* tetragonal Y₂PCl₃ [P4/mmm], ε = +3% along [110], all other strain components zero: PET-MAD-S 1.6 (machine-learned potential) energy relative to the unstrained cell 7.971 meV/atom, uniaxial stress, positive in tension 3.087 GPa
* trigonal Zn₄S₃Se [P3m1], +1% isotropic strain within the (11-20) plane: CHGNet 0.3.0 (machine-learned potential) energy relative to the unstrained cell 1.052 meV/atom, mean in-plane stress, positive in tension 0.812 GPa
* cubic Sn₃SiGe₄ [P-43m], +2.4% biaxial strain parallel to (001), zero out-of-plane strain: GFN1-xTB (tight binding) energy relative to the unstrained cell 13.65 meV/atom, mean in-plane stress, positive in tension 3.207 GPa
* orthorhombic AgAl [Pmmn], -1.2% isotropic strain within the (010) plane: RPBE (remark: doubtful) energy relative to the unstrained cell 1.650 meV/atom
* rhombohedral Li₇TaO₆ [R3], ε = +4.5% along [0001], all other strain components zero: LDA energy relative to the unstrained cell 9.816 meV/atom, uniaxial stress, positive in tension 8.083 GPa
* orthorhombic WMoN₂ [Pmc2₁], -1.5% isotropic strain within the (100) plane: SevenNet-l3i5 (machine-learned potential) energy relative to the unstrained cell 8.446 meV/atom, mean in-plane stress, positive in tension -8.534 GPa
* cubic CsPbF₃, +0.75% isotropic strain within the (001) plane: PBEsol energy relative to the unstrained cell 0.434 meV/atom, mean in-plane stress, positive in tension 0.756 GPa
* orthorhombic MoGeSi [Cmmm], [001] axis strained uniaxially by +2.4%: PET-MAD-S 1.6 (machine-learned potential) energy relative to the unstrained cell 9.775 meV/atom, uniaxial stress, positive in tension 9.316 GPa
* D019 YAl₃ [P6₃/mmc], -2.4% isotropic strain within the (0001) plane: r2SCAN (remark: doubtful) energy relative to the unstrained cell 12.34 meV/atom
* cubic In [I-43d], -2% isotropic strain within the (001) plane: r2SCAN (remark: doubtful) energy relative to the unstrained cell 3.780 meV/atom
* rhombohedral Ca₂NBr [R-3m], +2.25% isotropic strain within the (0001) plane: PBEsol energy relative to the unstrained cell 8.912 meV/atom, mean in-plane stress, positive in tension 3.103 GPa
* Y2TaAsO8 [Cm], -3% biaxial strain in the (100) plane, other dimensions held: PET-OMAD-S (machine-learned potential) energy relative to the unstrained cell 32.05 meV/atom, mean in-plane stress, positive in tension -15.14 GPa
* Ga2AlSb3 [Imm2], -2% uniaxial strain along [100]: PBEsol energy relative to the unstrained cell 3.100 meV/atom, uniaxial stress, positive in tension -1.699 GPa
* trigonal HgZnSSe [P3m1], +0.5% isotropic strain within the (11-20) plane: vdW-DF-C09 energy relative to the unstrained cell 0.285 meV/atom, mean in-plane stress, positive in tension 0.393 GPa
* Zn2PBr, sheet, +0.75% uniaxial strain along a shortest lattice vector: r²SCAN+D3(BJ) energy relative to the unstrained cell 0.333 meV/atom, uniaxial stress, positive in tension 0.427 N/m
* cubic AlB₃N₄ [P-43m], ε = +4.5% along [111], all other strain components zero: PBEsol+D3(BJ) energy relative to the unstrained cell 27.32 meV/atom, uniaxial stress, positive in tension 27.63 GPa
* monoclinic In₃AuSn [Cm], -2.4% isotropic strain within the (001) plane: PET-MAD-S 1.6 (machine-learned potential) energy relative to the unstrained cell 6.697 meV/atom, mean in-plane stress, positive in tension -1.636 GPa
* monoclinic Cs₄V₂S₅ [Cm], -1.6% isotropic strain within the (010) plane: PET-OMat-S (machine-learned potential) energy relative to the unstrained cell 1.402 meV/atom, mean in-plane stress, positive in tension -0.289 GPa
* tetragonal HfZrSi₂O₈ [I-4m2], -1.5% isotropic strain within the (001) plane: optB88-vdW energy relative to the unstrained cell 6.250 meV/atom, mean in-plane stress, positive in tension -6.287 GPa
* cubic La₂Zr₂O₇ [Fd-3m], ε = +4.5% along [001], all other strain components zero: r2SCAN energy relative to the unstrained cell 23.69 meV/atom, uniaxial stress, positive in tension 11.86 GPa
* tetragonal KLiSe [P4/nmm], [100] axis strained uniaxially by +0.8%: PBE+D4 energy relative to the unstrained cell 0.214 meV/atom, uniaxial stress, positive in tension 0.354 GPa
* Zn2SSe [Cm], +1% biaxial strain in the (100) plane: MACE-MPA-0 (machine-learned potential) energy relative to the unstrained cell 1.777 meV/atom, mean in-plane stress, positive in tension 1.277 GPa
* orthorhombic TaNb₅P₆ [Imm2], +1.2% isotropic strain within the (010) plane: PET-OMAD-S (machine-learned potential) energy relative to the unstrained cell 3.524 meV/atom, mean in-plane stress, positive in tension 3.031 GPa
* tetragonal InGaN₂ [P-4m2], ε = +4.5% along [001], all other strain components zero: PBEsol energy relative to the unstrained cell 17.61 meV/atom, uniaxial stress, positive in tension 9.498 GPa